Simulation summary

Formula & Symmetry & Case & Functional & Remark & Fermi contact term of the ¹¹⁹Sn hyperfine interaction [MHz] & Anisotropic ¹¹⁹Sn hyperfine coupling constant b (A∥ = a + 2b) [MHz] \\
\hline
rutile SnO2 & P42/mnm & Co on Sn's site, charge 0, spin 1/2, about D2h symmetry, nucleus: Sn with 6 O at 2.05 to 2.08 Å, 3.15 Å from the atom with the most spin, mean of 2 alike & DD-PBE0 on HSE06 geometries & the isotropic part lacks core polarization & -17.8 & -1.17 \\